Q: What does HSE06 give for orthorhombic Si2CN4 [Aea2, orthorhombic] ((010) biaxial strain, ε = -1.5%)?
A: The calculated band gap is 5.82 eV.

Q: What does r²SCAN give for rhombohedral EuPtAl2 intermetallic [R-3m, rhombohedral] (remark: without LO-TO splitting)?
A: The top optical phonon is 360 cm-1.